DFT results

Crystal  System  Theory  Remark  Core-level Sn 3d5/2 binding energy (from the vacuum level of the adsorbate-free surface, calibrated to one measured line) [eV]
rutile SnO2(110) hydroxylated to 4.7 terminal OH and 4.7 bridging OH per nm²  surface Sn atom (bonded to 5 O, and to S of the adsorbate; 1.9 Å below the adsorbate-free surface's top heavy atom) beside the adsorbed product of the step OH* + H2S → SH* + H2O, coverage 0.78 × 10¹⁴ cm⁻²  r²SCAN ΔSCF on r²SCAN+rVV10 geometries  its lab check passed, but had no case like this; its calibration, in a metal, may not carry over; the product may have lower forms  492.19